First-principles data

## Mo-Cu-Ag compound Mo2Cu3Ag3 (Amm2)
DFT (PBEsol) results
ΘD (elastic): 294.8 K

## SnSeTe (C2/m)
BEEF-vdW results
remark: doubtful: it relaxed to a cell whose proportions differ from the given one's by over 8%
DOS near EF (about ±0.2 eV): 0.235 states/eV per atom

## Zr-W-Pt compound Zr6WPt (I4/mmm)
HSE06 hybrid DFT results
formation energy per atom: -0.2 eV per atom

## Nb-Ru-Au compound Nb6RuAu (Pm-3)
mBEEF results
DOS near EF (about ±0.2 eV): 0.731 states/eV per atom

## NaHgSbSe4 (I-4), using the NaHgSbS4 cell parameters
HSE12s results
remark: without LO-TO splitting
highest Γ-point phonon frequency: 275 cm^-1

## barium nickel phosphide (BaNi2P2) (I4/mmm)
AM05 results
remark: without LO-TO splitting
highest Γ-point phonon frequency: 352 cm^-1

## zinc silver antimonide (ZnAgSb) (P4/nmm)
PET-OMat-S (machine-learned potential) results
lowest optical-branch frequency at the BZ center (negative for an imaginary mode): 33.89 cm^-1

## Gd-Ag-Al compound Gd3Ag2Al (P4/mmm)
r2SCAN meta-GGA results
DOS near EF (about ±0.4 eV): 0.753 states/eV per atom
electron spin polarization in an energy window around EF: 23.55 %
highest spin magnetic moment among all atomic sites: 7.369 μB